Computed values

cubic Cd4TeSe3 (P-43m, #215)
functional: bond-order (force field)
shear modulus (Hill average): 16.28 GPa
Young's modulus (Hill average): 43.21 GPa
highest zone-centre vibration of the computed cell: 223.2 cm⁻¹
energy of mixing from CdTe and CdSe in the F-43m structure: 4.681 meV/atom
Poisson's ratio (Hill average): 0.328
longitudinal speed of sound in a polycrystal: 3.305 km/s

monoclinic Ta3Se4 (C2/m, #12)
functional: DFT (PBE)
density of states within about 0.4 eV of the Fermi level: 0.472 states/eV per atom

orthorhombic hafnium titanate (Pmn2_1, #31)
functional: DFT (PBEsol)
lattice constant a: 3.882 Å
lattice constant b: 6.207 Å
lattice constant c: 9.225 Å

trigonal MgZnO2(11-20) (P3m1, #156), thickness t = 9.9 Å
functional: DFT (PBE)
mean distance to the nearest neighbour: 1.949 Å
distance between the film's outermost nuclei: 8.318 Å
shortest distance between two atoms: 1.888 Å

hexagonal LiY3S3Se2 (P-62m, #189)
functional: DFT (PBE)
volume: 34.9 Å³ per atom

θ-alumina(100) (C2/m, #12), thickness t = 22.9 Å
functional: DFT (PBEsol)
computed smallest direct gap: 4.569 eV
measured: bulk Al2O3 (α (sapphire), R-3c): band gap 8.8 eV

orthorhombic HfZrH4 (Imma, #74), niobium incorporated on the zirconium sublattice (Nb_Zr) (site 2 of 2), substitution level 1/4
functional: r2SCAN meta-GGA
density of states within about 0.4 eV of the Fermi level: 0.267 states/eV per atom

rhombohedral InGaS2 (R3m, #160), 2D slab, 1-layer slab
functional: vdW-DF
hole mass (harmonic mean over directions): 2.611 m_e

SiO2 (I41/amd)
functional: r2SCAN meta-GGA
lattice constant a: 3.488 Å
lattice constant c: 8.427 Å
density: 3.892 g/cm³
mean distance to the nearest neighbour: 1.760 Å
shortest distance between two atoms: 1.760 Å
measured: SiO2 (phase not stated): density 2.65 g/cm³ (crystalline)

monoclinic zinc tungstate(001) (P2/c, #13), thickness t = 10.0 Å
functional: DFT (PBE)
surface energy: 0.80 J/m²

MnP-type cobalt arsenide, neutral vacant arsenic site (Va_As), 32-atom supercell
functional: DFT (PBE)
density of states within about 0.4 eV of the Fermi level: 0.581 states/eV per atom

beta-gallium selenide (P6_3/mmc, #194), 2D slab, 1-layer slab
functional: DFT-LDA
formation energy: -0.54 eV per atom